First-principles data

According to r2SCAN+rVV10, the reaction Ta-N + HBr → Ta-Br + H-N of one molecule with one Ta-N bond in glassy Ta3N5 (at one 2.06 Å bond picked for a low transition state, with the attacked Ta bonded to 6 N, and the leaving N to 3 Ta at angles of 103° and 119° to the bond, in the product) (remark: a learned potential made the glass; other bonds change too; the molecule falls apart with no barrier; the attacked bond doesn't fully break) has a distance of the departing nitrogen atom from the attacked tantalum atom of 2.37 Å, a distance of the molecule's bromine atom from the attacked tantalum atom of 2.84 Å, a distance between the Br of the molecule and the transferred H of 2.27 Å and a r(leaving N···transferred H) of 1.03 Å.